When CsCl-type CsI is calculated with HSEsol, the ω$_{TO}$(Γ) is 56.5 cm^-1. Measurements on it find a zone-centre TO phonon of 64 cm⁻¹. When α′-Ga$_{2}$S$_{3}$ (space group Cc) is calculated with DFT-LDA (remark: the highest polar mode's), the ω$_{TO}$(Γ) is 398 cm^-1. When Ga2S3 (γ, F-43m) is measured, the zone-centre TO phonon is 9.45 THz (298 K, infrared reflectivity). When Fe1 P1 S3 (space group C2/m) is calculated with revPBE+D3 (remark: D3 may have made this false; the highest polar mode's), the ω$_{TO}$(Γ) is 566 cm^-1. We ran HSEsol on wurtzite CdS (space group P63mc) (remark: the highest polar mode's) and found that its ω$_{TO}$(Γ) is 242 cm^-1. In the lab, it shows a zone-centre TO phonon of 235 cm⁻¹ (wurtzite, E1 (E perpendicular to c)).